Rb₂AgBiCl₆ (#87) / SG4 / mean electronic relative permittivity 3.833 / long-wavelength refractive index (mean over directions) 1.958 / birefringence (extraordinary less ordinary index) 0.022
Ca₂MgMoO₆ (#225) / DFT-PBEsol / mean electronic relative permittivity 5.093 / long-wavelength refractive index (mean over directions) 2.257 / birefringence (extraordinary less ordinary index) 0.000
Au₃Al₃SeS₅ (#8) / DFT-PBEsol / mean electronic relative permittivity 8.232 / long-wavelength refractive index (mean over directions) 2.869
SrCaMo2O8 (I-4) / DFT-PBEsol / mean electronic relative permittivity 3.905 / long-wavelength refractive index (mean over directions) 1.976 / birefringence (extraordinary less ordinary index) 0.010
BeAg₂SiSe₄ (#82) / DFT-PBEsol (remark: doubtful) / mean electronic relative permittivity 8.278 / long-wavelength refractive index (mean over directions) 2.877
CsKPdH6 (F-43m) / DFT-PBEsol / mean electronic relative permittivity 2.892 / long-wavelength refractive index (mean over directions) 1.700 / birefringence (extraordinary less ordinary index) 0.000
ZnAl₂SnN₄ (#6) / DFT-PBEsol (remark: doubtful) / mean electronic relative permittivity 6.243 / long-wavelength refractive index (mean over directions) 2.499
Rb₂SnBrCl₅ (#107) / DFT-r2SCAN / mean electronic relative permittivity 2.808 / long-wavelength refractive index (mean over directions) 1.676
MgScGaSe₄ (#16) / DFT-PBEsol / mean electronic relative permittivity 6.230 / long-wavelength refractive index (mean over directions) 2.496
ordered KI₀.₇₅Cl₀.₂₅ (#221) / DFT-PBEsol / mean electronic relative permittivity 2.793 / long-wavelength refractive index (mean over directions) 1.671 / birefringence (extraordinary less ordinary index) 0.000
Cs2SnBrCl3I2 (Fmm2) / DFT-PBEsol (remark: doubtful) / mean electronic relative permittivity 3.752 / long-wavelength refractive index (mean over directions) 1.937
NaRhSe₂ (#160) / DFT-PBEsol (remark: doubtful) / mean electronic relative permittivity 15.59 / long-wavelength refractive index (mean over directions) 3.949